{"formula": "Ru3WNi2Cu2Al8", "sg": "Fmmm", "xc": "HISS+SOC", "remark": "doubtful: it includes the strain energy of another functional's geometry", "Ru2NiCuAl4–W2NiCuAl4 mixing energy (Pmmm endmembers as reference) [meV per atom]": 100.3}
{"formula": "monoclinic TiSn2S2TeSe3", "sg": "Cm, no. 8", "xc": "r²SCAN+D3(BJ)", "V/N [Å3/atom]": 25.3}
{"formula": "orthorhombic Sc3S4", "sg": "Cmmm, no. 65", "case": "P on the S site (PS) (4-fold site), 25% P substitution", "xc": "LDA", "average DOS within approximately ±0.4 eV of the Fermi level [states/eV per atom]": 0.270}
{"formula": "hexagonal KPbBi(10-10)", "sg": "P6_3mc, no. 186", "case": "t_film = 8.1 Å", "xc": "PBEsol", "surface energy per unit area [J/m²]": 0.49}
{"formula": "Ca4IrZn", "sg": "C2/c", "case": "(001) surface, 5.5 Å film", "xc": "HSE06", "remark": "doubtful: it includes the strain energy of another functional's geometry", "surface energy per unit area [J/m²]": 0.41}
{"formula": "tetragonal Ni8Ge", "sg": "I4/mmm, no. 139", "case": "neutral H interstitial (H_{i}), Ge-rich environment, 27 atoms per supercell", "xc": "PBEsol", "E_form [eV]": -0.24}
{"formula": "hexagonal Fe6Ge2P(10-10)", "sg": "P-62m, no. 189", "case": "t_film = 21.8 Å", "xc": "r²SCAN+rVV10", "remark": "doubtful: it includes the strain energy of another functional's geometry", "surface energy per unit area [J/m²]": 1.84}
{"formula": "YRh2Ga2", "sg": "P4/nmm", "case": "(100) surface, 4.2 Å film", "xc": "HSE06", "theoretical E_gap [eV]": 0.00}
{"formula": "tetragonal LaYBi", "sg": "P4/nmm, no. 129", "xc": "SevenNet-l3i5 (machine-learned potential)", "V/N [Å3/atom]": 32.5}
{"formula": "trigonal CaCuAs", "sg": "P31m, no. 157", "case": "neutral As vacancy (VAs) (next to 6 Ca and 3 Cu), 27 atoms per supercell", "xc": "LDA", "theoretical E_gap (HOMO-LUMO) [eV]": 0.000}
{"formula": "Ge13Si3", "sg": "R3m", "case": "Pb substituting for Ge (site 9 of 13), 1 in 39", "xc": "B1WC", "theoretical widest gap in the density of states around E_F [eV]": 0.879, "theoretical E_gap (HOMO-LUMO) [eV]": 0.879}
{"formula": "monoclinic Ga2AlN3", "sg": "Cc, no. 9", "case": "neutral Ga vacancy (VGa) (site 1 of 2), 36 atoms per supercell", "xc": "r²SCAN+D4", "net μ_spin per cell [μ_B]": 3, "highest spin magnetic moment among all atomic sites [μ_B]": 0.569}
{"formula": "trigonal LaAu2ZnGa2(11-20)", "sg": "P-3m1, no. 164", "case": "t_film = 8.8 Å", "xc": "BLYP", "work function [eV]": 3.36}
{"formula": "LaCoSb2", "sg": "P4/nmm", "case": "(100) surface, 10.9 Å film", "xc": "WC", "net magnetization [Bohr magnetons per atom]": 0.11}
{"formula": "cubic AlF3 (aluminum fluoride)", "sg": "Pm-3m, no. 221", "measured": "AlF3 (R-3c): band gap 11.0 eV (approximate value)", "xc": "HSE06", "theoretical widest gap in the density of states around E_F [eV]": 10.12, "theoretical E_gap (HOMO-LUMO) [eV]": 10.12}
{"formula": "SrPt2CuSi2", "case": "(10-10)-oriented slab, ca. 11 Å thick, in the ordered crystal's own setting, outermost Pt sites occupied by Co", "xc": "HSE06", "theoretical E_gap [eV]": 0.00}
{"formula": "cubic TaZn7", "sg": "Fm-3m, no. 225", "case": "neutral Zn vacancy (VZn) (next to 2 Ta and 10 Zn), 32 atoms per supercell", "xc": "HSE03", "average DOS within approximately ±0.4 eV of the Fermi level [states/eV per atom]": 0.294}
{"formula": "full-Heusler TiNi2Sn", "case": "Ta on the Ti site (TaTi), 1 in every 8 substituted", "xc": "PET-MAD-S 1.6 (machine-learned potential)", "substitution energy [eV]": 0.94}
{"formula": "tetragonal RuPdGa2(110)", "sg": "P4/mmm, no. 123", "case": "t_film = 8.6 Å", "xc": "HSE06", "theoretical E_gap [eV]": 0.00}
{"formula": "triclinic Pt4Cu5Al", "sg": "P-1, no. 2", "xc": "r2SCAN", "V/N [Å3/atom]": 13.2}
{"formula": "tetragonal Ti4MoN4(001)", "sg": "I4/m, no. 87", "case": "t_film = 8.4 Å", "xc": "HISS", "average DOS within approximately ±0.2 eV of the Fermi level [states/eV per atom]": 0.350}
{"formula": "monoclinic ordered Ge1.5Si2.5C3", "sg": "Cm, no. 8", "case": "neutral Ge vacancy (VGe) (next to 3 C), 42 atoms per supercell", "xc": "HSE06", "average DOS within approximately ±0.4 eV of the Fermi level [states/eV per atom]": 0.153}
{"formula": "SrPd4Si", "sg": "Pmma", "case": "Y substituting for Sr, 1 in 4", "xc": "r2SCAN", "cell parameter a [Å]": 7.834, "unit-cell edge length b [Å]": 3.837, "cell length c [Å]": 7.035, "average distance from the dopant site to its 13 nearest neighbors [Å]": 3.170, "atomic volume change ΔΩ/Ω_0 [%]": -2.173}
{"formula": "trigonal Mg3Y3PdCuAl", "sg": "P3, no. 143", "case": "neutral Pd-on-Mg antisite (PdMg), 27 atoms per supercell", "xc": "r2SCAN", "average DOS within approximately ±0.4 eV of the Fermi level [states/eV per atom]": 0.697}